scandia (Sc₂O₃) [No. 33] by r²SCAN -> electron mass (along a) 3.4 m_e, electron mass (along b) 15 m_e, electron mass (along c) 16 m_e
vanadium dioxide (VO₂) [No. 61] by r2SCAN+U -> electron mass (along c) 0.71 m_e, electron mass (along b) 0.93 m_e, electron mass (along a) 3.9 m_e
TlMn(BO3)2 [P-1] by r2SCAN+U -> electron mass (at 17° from the normal to the ab plane) 1.9 m_e, electron mass (at 18° from a) 5.2 m_e, electron mass (at 14° from the normal to the ac plane) 26 m_e
ZnTlSb [No. 62] by r2SCAN+rVV10 -> electron mass (along c) 0.14 m_e, electron mass (along b) 0.17 m_e, electron mass (along a) 0.32 m_e
Ba₃Hf₂MoO₉ [No. 12] by r2SCAN+U -> electron mass (along b) 0.51 m_e, electron mass (at 20° from [101]) 0.65 m_e
MgP₂ [No. 96] by r²SCAN -> electron mass (in the ab plane) 1.1 m_e, electron mass (along c) 0.85 m_e
Rb₄PtO₂ [No. 166] by r2SCAN+rVV10 -> electron mass (in the ab plane) 1.6 m_e, electron mass (along c) 1.1 m_e
indium(I) bromide (InBr) [No. 141] by r2SCAN+rVV10 -> electron mass (in the ab plane) 0.25 m_e, electron mass (along c) 0.35 m_e
Li₃Tl₃ZnBr₈ [No. 166] by r2SCAN+rVV10 -> electron mass (in the ab plane) 0.47 m_e, electron mass (along c) 0.39 m_e
RbIBr₄ [No. 15] by r2SCAN+rVV10 -> electron mass (normal to the bc plane) 1.5 m_e, electron mass (along b) 2.8 m_e, electron mass (along c) 5.8 m_e
cadmium sulfite-II [No. 14] by r²SCAN -> electron mass (normal to the bc plane) 0.73 m_e, electron mass (along b) 1.1 m_e, electron mass (along c) 1.6 m_e
Hf3TeBr7 [Cm] by r2SCAN+rVV10 -> electron mass (along b) 0.99 m_e, electron mass (at 6° from [10−1]) 14 m_e
CaThBr6 [C2/m] by r2SCAN+rVV10 -> electron mass (along b) 16 m_e, electron mass (at 10° from [101]) 21 m_e, electron mass (at 10° from [10−1]) 48 m_e
RhSiTe [No. 14] by r²SCAN -> electron mass (at 9° from [10−1]) 0.39 m_e, electron mass (at 9° from [101]) 0.56 m_e, electron mass (along b) 0.59 m_e
Cd₂ZrF₈ [No. 121] by r²SCAN -> electron mass (in the ab plane) 0.60 m_e, electron mass (along c) 0.58 m_e
Rb₂KPaS₄ [No. 10] by r2SCAN+rVV10 -> electron mass (along b) 2.9 m_e, electron mass (along [101]) 42 m_e